Calculated properties

compound	system	method	remark	mean ICOHP of the intact back bonds to Ga, In, Zn before the modification (surface O bonded to 1 H of the added atoms) [eV]	mean ICOHP of the intact back bonds to Ga, In, Zn after the modification (surface O bonded to 1 H of the added atoms) [eV]
amorphous InGaZnO4 with OH (rearranged, 5.2 HF adsorbed per nm²)	1.16 nm² slab cell	r2SCAN+rVV10	a rebuilt layer, which a real surface needn't reach; from a provisional projection; one patch of a glass that a learned potential made	-4.74	-3.58